## HfZrSnS<sub>6</sub> [R3]
r2SCAN+D3(BJ) results
E<sub>f</sub>: -1.40 eV atom⁻¹

## Ca<sub>2</sub>AuAs [R3m]
DFT-LDA results
volume per atom: 25.9 Å^3/atom

## RbKAuP [P21/m]
DFT (PBEsol) results
E<sub>f</sub>: -0.46 eV atom⁻¹

## CaAgBiO<sub>4</sub> [I-4]
MACE-MPA-0 (machine-learned potential) results
remark: doubtful: the cell is unstable against strain in DFT
B<sub>0</sub>: 31 GPa

## ordered Ga<sub>1.5</sub>Al<sub>0.5</sub>NSb [Cm]
SCAN+rVV10 results
remark: doubtful
mean density of states in a window of roughly ±0.2 eV centred on E<sub>F</sub>: 0.166 states/eV per atom

## ordered ZrS<sub>0.5</sub>Se<sub>0.5</sub>Te [P3m1]
r2SCAN+D3(BJ)-ATM results
computed band-gap energy: 0.00 eV

## SrTe<sub>2</sub>O<sub>6</sub> [R3]
r2SCAN+D3(BJ) results
ω<sub>max</sub>(Γ) of the simulation cell: 716.4 cm⁻¹

## InBiO4 [Cmmm], -1.5% biaxial strain in the (001) plane
DFT-LDA results
volume per atom: 12.9 Å^3/atom